DFT results

| Crystal | System | Theory | Remark | Result |
|---|---|---|---|---|
| CF3⁻ formation from CF3CHFCF3 by gas-phase DEA with loss of neutral CF3CHF | parent molecule: 1,1,1,2,3,3,3-heptafluoropropane | PBE0-D3(BJ)//ωB97X-D3(BJ) | not checked against measurements | thermochemical threshold Eth(0 K) 2.23 eV |
| vacancy of Se beside a vacancy of Se across the layer in free-standing monolayer SnSe (puckered) | - | rev-vdW-DF2 | an unsure charge correction; such values missed their lab check | transition level ε(2+/0) measured from the VBM 0.18 eV; transition level ε(2+/0) measured down from the CBM 0.83 eV; ε(+2/0) vs. vacuum -4.35 eV |
| gaseous Si(SiH3)3 | name: tris(silyl)silicon | ωB97X-D3(BJ) | - | Si-Si distance (center to ligand) 2.310 Å; Si-Si-Si angle (at the central atom) 115 degrees |
| amorphous SiO2 with 4.1 OH per nm² | etch step (*O)3Si(OH) + H2O(g) + H2O(g) → (*O)2Si(OH)2 + *OH + H2O(g) (H2O breaking the Si-O back bond, with a second H2O as the proton's relay), at the Si that starts bonded to O at 1.60, O at 1.63, O at 1.64 and O at 1.64 Å, whose 1.64 Å bond breaks, 1.45 nm² cell | HSE06-D3(BJ)//r²SCAN+rVV10 | not checked against measurements; a better way to the gas may need less; one patch of a glass that a learned potential made; one site of one small amorphous model; the surface is metastable, as it has a lower form | desorption energy E_des of the volatile product 0.40 eV |
| a single Mg adatom on Mo(110) | - | RPBE | the same calculation in r2SCAN+rVV10 missed its lab check on barriers | adatom migration barrier for hopping in the most favorable direction 0.173 eV |
| HfO2 (polar orthorhombic Pca2₁) doped with Mg on 6.25% of the cation sublattice and charge-balanced by vacancies on 3.12% of O sites | stress-free, Hf30Mg2O62 SQS supercell, one configuration | r²SCAN | not checked against measurements | orientationally averaged ε∞ 4.57 |
| HexSH adsorbed on hydroxylated anatase TiO2(001), with 4.7 terminal OH per nm² | molecular adsorbate, areal density 0.78 nm⁻² | r²SCAN+rVV10 | not checked against measurements; the real surface's reconstruction is left out | electronic adsorption energy ΔE_ads, exothermic negative -0.93 eV |
| water-solvated cation C5H10NO4⁺ | singlet, protonated at amine N and carboxyl O ×2; ligand, in any protonation state: L-glutamate | ωB97M-V/SMD//B3LYP-D4 with no outer waters | - | intrinsic atomic orbital (IAO) charge of the most negative donor atom -0.58 e; net atomic charge of the most positive H from IAO population analysis 0.439 e |
| reaction Ru(tmm)(CO)* → Ru(tmm)* + CO* on Al-terminated RuAl(100) | tmm: trimethylenemethane | optB88-vdW//rev-vdW-DF2 | the same calculation in rev-vdW-DF2 missed its lab check | barrier height from the adsorbed reactant to the transition state 1.47 eV |
| Ru(acac)3 on an unpassivated Cu(111) surface | molecular adsorbate, areal density 0.67 nm⁻² | r²SCAN+rVV10 | - | adsorbate net charge from Bader analysis -0.50 e; adsorbate-induced work function change -1.26 eV; absolute value of the Hirshfeld magnetic moment on the adsorbate 0.00 μB |
| gaseous GeCl3(Me-amd) | name: trichloro(N,N'-dimethylacetamidinato)germane | ωB97M-V//ωB97X-D3(BJ) | - | N 2p AO contribution to the ionized MO (vertical ionization) 83 %; H 1s AO contribution to the ionized MO (vertical ionization) 11 %; root-mean-square (RMS) radius of the orbital from which the electron is removed in vertical ionization 1.8 Å |
| InGaZnO4 in the amorphous phase | Ga atom (neighbours O at 1.85, 1.85 and 1.86 Å; H at 1.61 Å; nearest metal Zn at 2.81 Å; 1.61 Å from the defect) at an O vacancy holding one H (charge +1; as H on metal; the missing O was bonded to 2 Ga and 2 Zn; nearest metals Zn at 1.7 Å, Ga at 1.7 Å, Ga at 2.3 Å, Zn at 2.6 Å and Zn at 3.6 Å) | LAK on r²SCAN geometries | such values missed their lab check; a learned potential made the glass | C_Q (e²qQ/h) of ⁷¹Ga -11.0 MHz; asymmetry ηQ of the quadrupole coupling tensor 0.86 |